wurtzite GaN (P63mc), As on N's site next to F on N's site, charge +1, spin 1/2, about C1 symmetry, nucleus: Ga with 4 N at 1.93 to 1.95 Å, 5.1 Å from the atom with the most spin by HSE06 (remark: this charge is never the stable one; the isotropic part lacks core polarization) => A_iso(⁶⁹Ga) 45.4 MHz, Ga-69 dipolar hyperfine constant A_dip (A∥ = A_iso + 2A_dip) 3.12 MHz
zinc-blende gallium phosphide, vacancy-Mg pair (V_P–Mg_Ga), charge -3, spin 1/2, about Cs symmetry, nucleus: Ga with 3 P at 2.42 to 2.51 Å and 1 Mg at 2.95 Å, with the most spin, mean of 2 alike by DD-PBE0 on HSE06 geometries (remark: the isotropic part lacks core polarization) => A_iso(⁶⁹Ga) 1777 MHz, Ga-69 dipolar hyperfine constant A_dip (A∥ = A_iso + 2A_dip) 28.3 MHz
zinc-blende gallium arsenide (F-43m), H-Mg pair (H_i–Mg_Ga), charge -1, spin 1/2, about Cs symmetry, nucleus: Ga with 4 As at 2.46 to 2.57 Å, 4.21 Å from the atom with the most spin by DD-PBE0 on HSE06 geometries (remark: this charge is never the stable one; not fully relaxed; the isotropic part lacks core polarization) => A_iso(⁶⁹Ga) 1282 MHz, Ga-69 dipolar hyperfine constant A_dip (A∥ = A_iso + 2A_dip) 37.6 MHz
beta-gallium(III) oxide (C2/m), Zn-Cl pair (Zn_Ga–Cl_O), charge +1, spin 1/2, on the Ga site with 4 O at a mean 1.84 Å and the O site with 3 Ga at a mean 1.91 Å, about C1 symmetry, nucleus: Ga with 4 O at 1.81 to 1.89 Å, 3.26 Å from the atom with the most spin by r²SCAN on HSE06 geometries (remark: the isotropic part lacks core polarization; in a test radical the isotropic part was over 25% off the all-electron value) => A_iso(⁶⁹Ga) -40.0 MHz, Ga-69 dipolar hyperfine constant A_dip (A∥ = A_iso + 2A_dip) -0.77 MHz